Computed values

Compound; Symmetry; Case; Method; Result; expt.
CdZn2Se3; Cmc21; -; r²SCAN+rVV10; calculated bandgap energy 1.6 eV; -
Sc2Te5O13; #2; -; r²SCAN+D4; bulk modulus K 52 GPa; -
SrPd2Si2(112) slab; #139; -; r²SCAN; surface formation energy 1.0 J/m^2; -
Na2Pd3Tl; R-3m; neutral Pd vacancy, Pd-rich; r²SCAN; ΔEf 1.0 eV; -
MnSi15N32; R-3; -; r²SCAN; average volume per atom 7 Å³ per atom; -
Ba2Ta2O7; #63; -; r²SCAN+rVV10; average volume per atom 15 Å³ per atom; -
SrIBr(201) slab; #62; -; r²SCAN+rVV10; surface formation energy 0.4 J/m^2; -
BiMg2VO6; Cmcm; -; HSE06; calculated minimum direct band gap 4.69 eV; -
Sc3Ge4; #63; -; r²SCAN+rVV10; "crystal elongation from the Wulff construction 1; flatness of the equilibrium crystal shape 1.007; Wulff area fraction of the main facet family 23 %; weighted surface energy γ̄ (Wulff shape) 1.24 J/m^2; formation energy of a 5 nm nanoparticle -0.586 eV/atom; sphericity Ψ of the equilibrium particle shape 0.95"; -
PbZrO3; #55; -; BEEF-vdW; "mass density 7.77 g/cm3; decomposition energy (negative if stable) 4 meV/atom"; density = 8.3 g/cm³
ZrZnGe2; #123; -; r²SCAN; average volume per atom 17 Å³ per atom; -
Mg2GaPN4; #7; -; r²SCAN; "mass density 3.87 g/cm3; decomposition energy (negative if stable) -4 meV/atom; cohesive energy Ec 4.61 eV/atom"; -